Simulation summary

interstitial C defect in the near-interface region of an Al2O3/4H-SiC(0001) stack, C-face (000-1) 4H-SiC/a-Al2O3 interface 2, 4.4 Å into the Al2O3, 1 Al + 2 O bonds when charged +2, 3 Al + 1 O bonds when charged -2; HSE06 (remark: one site in one model); total spin magnetic moment (q = -1): 1 μ_B; shortest bond length of the C atom, to O, charge state -1: 1.397 Å; IAO-based partial atomic charge on C at total charge -1: -0.50 e; Hirshfeld spin moment of the C atom carrying the most spin, charge state -1: 0.58 μ_B
near-interfacial V_O defect with one S atom added, a-SiO2 on a-InGaZnO4, 0.8 Å into the a-InGaZnO4 from interface 1; HSE06 (remark: one site in one model; the passivant doesn't stay bonded at the defect; its depth differs with its charge); total spin magnetic moment (q = +6): 0.00 μ_B; shortest bond length of the S atom, to O, charge state +6: 1.531 Å; IAO-based partial atomic charge on S at total charge +6: 1.71 e
interstitial H near the interface of h-BN on monolayer WSe2, 0.5 Å into the monolayer WSe2 from interface 2, bonded to 1 N at charge +1, bonded to 1 B at charge -1; HSE06+D3(BJ) (remark: one site in one model); total spin magnetic moment (q = +1): 0.00 μ_B; shortest bond length of the H atom, to N, charge state +1: 1.062 Å; IAO-based partial atomic charge on H at total charge +1: 0.32 e
O-vacancy–2H complex near the interface of an orthorhombic Hf0.5Zr0.5O2(100) layer on amorphous SiO2, at a depth of 1.8 Å in orthorhombic Hf0.5Zr0.5O2, measured from interface 1; HSE06 (remark: one site in one model); total spin magnetic moment (q = 0): 0.00 μ_B
Pt-substitutional Zr in freestanding ML 1T-PtSe2; HSE06 (remark: such sites, shapes and spins missed their lab check); N_↑ − N_↓ (q = +1): 1 μ_B; shortest Zr–Se bond length, charge state +1: 2.56 Å; Bader charge on Zr (q = +1): 2.00 e; N_↑ − N_↓ (q = 0): 0.0 μ_B; shortest Zr–Se bond length, charge state 0: 2.61 Å; Bader charge on Zr (q = 0): 2.07 e
O-site N near the a-Al2O3/a-InGaZnO4 interface, interface 2, depth 6.6 Å into a-InGaZnO4, CN(Ga) = 2, CN(In) = 1, CN(Zn) = 1; HSE06 (remark: one site in one model; its depth differs with its charge); total spin magnetic moment (q = +2): 1 μ_B; shortest bond length of the N atom, to O, charge state +2: 1.342 Å; IAO-based partial atomic charge on N at total charge +2: -0.36 e; Hirshfeld spin moment of the N atom carrying the most spin, charge state +2: 0.60 μ_B
O-site N near the a-Al2O3/a-In3GaZn2O8 interface, interface 1, depth 6.9 Å into a-In3GaZn2O8, CN(Ga) = 1, CN(In) = 1, CN(Zn) = 2; HSE06 (remark: one site in one model); total spin magnetic moment (q = +5): 0.00 μ_B; shortest bond length of the N atom, to O, charge state +5: 1.225 Å; IAO-based partial atomic charge on N at total charge +5: 0.38 e
a P vacancy with added F near the interface of Al2O3 on In-terminated InP(001), 2.0 Å into the InP from interface 1, the upper cation-terminated (001) face of InP against Al2O3; HSE06 (remark: one site in one model); total spin magnetic moment (q = -2): 0.00 μ_B; shortest bond length of the F atom, to In, charge state -2: 2.129 Å; IAO-based partial atomic charge on F at total charge -2: -0.56 e
Ge dangling bond (backed by two Si and one Ge) with N in place of the Ge near the interface of SiO2 on relaxed Si0.25Ge0.75(001), z = 0.9 Å into Si0.25Ge0.75, with z = 0 at interface 1; HSE06 (remark: one site in one model); total spin magnetic moment (q = -2): 0.00 μ_B; shortest bond length of the N atom, to Si, charge state -2: 1.636 Å; IAO-based partial atomic charge on N at total charge -2: -1.15 e
near-interfacial V_O defect with one H atom added, a-La2O3 on a-HfO2, 0.5 Å into the a-HfO2 from interface 1; HSE06 (remark: one site in one model); total spin magnetic moment (q = -1): 0.00 μ_B; shortest bond length of the H atom, to Hf, charge state -1: 2.011 Å; IAO-based partial atomic charge on H at total charge -1: -0.24 e
N on O's site near the interface of amorphous Al2O3 on amorphous InGa3Zn2O8, 1.1 Å into the amorphous InGa3Zn2O8 from interface 1, at a site bonded to 2 Ga + 1 In; HSE06 (remark: one site in one model); total spin magnetic moment (q = +5): 0.00 μ_B; shortest bond length of the N atom, to O, charge state +5: 1.231 Å; IAO-based partial atomic charge on N at total charge +5: 0.40 e
vacant O site near the interface of amorphous Al2O3 on bixbyite-phase In2O3(001), site in the amorphous Al2O3 film, 1.1 Å off interface 2, bonds to 3 aluminum and 1 indium; HSE06 (remark: one site in one model); total spin magnetic moment (q = +2): 0.00 μ_B; nearest Al–Al spacing across the vacancy for q = +2: 3.07 Å
one H atom on free-standing graphene with a two-atom vacancy, at the energetically deepest site; HSE06-D3(BJ) on r2SCAN+rVV10 geometries (remark: bonds of the sheet break open); net spin magnetisation: 1 μ_B
F on N's site with added H near the interface of Al2O3 on GaN(0001), Ga-face GaN(0001)/Al2O3, interface no. 1, 4.7 Å on the GaN side; HSE06 (remark: one site in one model; its depth differs with its charge); total spin magnetic moment (q = +2): 1 μ_B; Hirshfeld spin moment of the Ga atom carrying the most spin, charge state +2: 0.30 μ_B
Te_S in free-standing monolayer Janus 2H-WSSe; HSE06 (remark: such sites, shapes and spins missed their lab check); N_↑ − N_↓ (q = 0): 0.0 μ_B; shortest Te–W bond length, charge state 0: 2.71 Å; Bader charge on Te (q = 0): -0.20 e
SiO2/Si0.75Ge0.25(001) strained to Si, Si dangling bond (backed by two Si and one Ge, a model of the Pb1 centre) with added O near the interface, z = 1.0 Å into Si0.75Ge0.25, with z = 0 at interface 1; HSE06 (remark: one site in one model; the passivant also bonds to other atoms); total spin magnetic moment (q = -1): 0.00 μ_B; shortest bond length of the O atom, to Si, charge state -1: 1.629 Å; IAO-based partial atomic charge on O at total charge -1: -0.89 e
one F atom on free-standing monolayer 1H-MoS2 lacking two S atoms, one from each face and as near each other as possible, position: landing site; HSE06-D3(BJ) on r2SCAN+rVV10 geometries; net spin magnetisation: 1 μ_B; theoretical band gap at Γ for a periodic sheet of 79 atoms: 1.07 eV
an O vacancy with 2 N in place of 2 O beside it near the interface of amorphous Al2O3 on amorphous SiO2, 1.2 Å into the amorphous Al2O3 from interface 1; HSE06 (remark: one site in one model); total spin magnetic moment (q = +2): 0.00 μ_B
Hf-site Zn near the a-HfO2/a-InGaZnO4 interface, z = 1.3 Å into a-HfO2 (z = 0 at interface 2), bonding neighbors: 6 O; HSE06 (remark: one site in one model); total spin magnetic moment (q = -2): 0.00 μ_B; shortest bond length of the Zn atom, to O, charge state -2: 1.981 Å; IAO-based partial atomic charge on Zn at total charge -2: 1.52 e
regular Si atom (as a self-trapping site) near the interface of La-doped HfO2/SiO2 on Si(001), 0.3 Å deep in a-HfO2, measured from interface 3, the 2nd SiO2/HfO2 interface, 5-fold O-coordinated site; HSE06 (remark: one site in one model); total spin magnetic moment (q = 0): 0.00 μ_B
interstitial oxygen near the SiO2/Si(111) heterointerface, distance to interface 2 = 5.6 Å, in a-SiO2, CN(Si) = 2 at q = 0, CN(Si) = 2 at q = -2; HSE06 (remark: one site in one model; the defect moves or rebonds away from this site); total spin magnetic moment (q = -1): 1 μ_B; shortest bond length of the O atom, to Si, charge state -1: 1.596 Å; IAO-based partial atomic charge on O at total charge -1: -0.89 e; Hirshfeld spin moment of the O atom carrying the most spin, charge state -1: 0.81 μ_B
interstitial Ir atom in a-SiOₓ (x = 1.75), q = 0, mean over supercells; r2SCAN (remark: the glass is a bond-switching model); transition-state total magnetic moment for migration: 1 μ_B; nearest-neighbor distance of Ir at the transition state of migration: 2.25 Å; glass strain energy at the top of the migration barrier: 6.23 eV
carbon substituted for silicon near the interface of SiO2 with the (11-20) face of 4H-SiC, 4-fold C-coordinated site in 4H-SiC, 2.3 Å away from interface 1; HSE06 (remark: one site in one model); total spin magnetic moment (q = +1): 1 μ_B; shortest bond length of the C atom, to C, charge state +1: 1.496 Å; IAO-based partial atomic charge on C at total charge +1: 0.19 e; Hirshfeld spin moment of the C atom carrying the most spin, charge state +1: 0.54 μ_B
Ga dangling bond with three N back-bonds and added NH2 near the SiO2 interface on the polar faces of Al0.25Ga0.75N, Al0.25Ga0.75N side of interface 1 with SiO2 (Al0.25Ga0.75N(0001), metal polarity), distance 0.6 Å; HSE06 (remark: one site in one model; its depth differs with its charge); total spin magnetic moment (q = +1): 1 μ_B; Hirshfeld spin moment of the N atom carrying the most spin, charge state +1: 0.71 μ_B
one P atom on free-standing monolayer 1H-MoS2 lacking two S atoms, one from each face and as near each other as possible, position: landing site; RPBE-D3(0) on r2SCAN+rVV10 geometries; net spin magnetisation: 1 μ_B
a Si vacancy with added 3 H near the interface of HfO2 on Si(001), 3.1 Å into the Si from interface 1, the upper (001) face of Si against HfO2; HSE06 (remark: one site in one model); total spin magnetic moment (q = 0): 1 μ_B; Hirshfeld spin moment of the Si atom carrying the most spin, charge state 0: 0.49 μ_B
N-vacancy defect near the interface between Al2SiO5 and GaN(0001), 0.8 Å inside GaN from its N-polar (000-1) interface with Al2SiO5 (interface 2), bonded to 3 Ga and 1 Si; HSE06 (remark: one site in one model); total spin magnetic moment (q = 0): 1 μ_B; nearest Ga–Ga spacing across the vacancy for q = 0: 2.65 Å; Hirshfeld spin moment of the Ga atom carrying the most spin, charge state 0: 0.25 μ_B
W replacing Hf near the interface of amorphous HfO2 on a single WS2 layer, z = 2.2 Å into a-HfO2 (z = 0 at interface 1), bonding neighbors: 7 O; HSE06+D3(BJ) (remark: one site in one model; the defect moves or rebonds away from this site); total spin magnetic moment (q = 0): 0.00 μ_B; shortest bond length of the W atom, to H, charge state 0: 1.663 Å; IAO-based partial atomic charge on W at total charge 0: 1.76 e
H_i near the SiO2/Si0.5Ge0.5(001) interface, Si0.5Ge0.5 strained to Si, on the a-SiO2 side, 1.1 Å from interface 2, bonds: 1 O at charge +1, 1 Si at charge -1; HSE06 (remark: one site in one model; its rebonding leaves an atom further out short of a bond); total spin magnetic moment (q = 0): 1 μ_B; shortest bond length of the H atom, to Si, charge state 0: 1.473 Å; IAO-based partial atomic charge on H at total charge 0: -0.18 e; Hirshfeld spin moment of the Ge atom carrying the most spin, charge state 0: 0.43 μ_B
interstitial hydrogen near the GeO2/Ge(111) heterointerface, distance to interface 1 = 1.5 Å, in a-GeO2, CN(O) = 1 at q = +1, CN(O) = 1 at q = -1; HSE06 (remark: one site in one model); total spin magnetic moment (q = +1): 0.00 μ_B; shortest bond length of the H atom, to O, charge state +1: 1.019 Å; IAO-based partial atomic charge on H at total charge +1: 0.38 e
a regular N atom (as a self-trapping site) near the interface of SiO2 on Si3N4, 3.1 Å into the amorphous Si3N4 from interface 1, at a site bonded to 3 Si; HSE06 (remark: one site in one model); total spin magnetic moment (q = -1): 1 μ_B; Hirshfeld spin moment of the Si atom carrying the most spin, charge state -1: 0.51 μ_B
near-interface V_O–N complex for a-Al2O3 on ZnO(11-20), 0.5 Å into the a-Al2O3 from interface 1; HSE06 (remark: one site in one model); total spin magnetic moment (q = +1): 0.00 μ_B; shortest bond length of the N atom, to O, charge state +1: 1.536 Å; IAO-based partial atomic charge on N at total charge +1: -0.80 e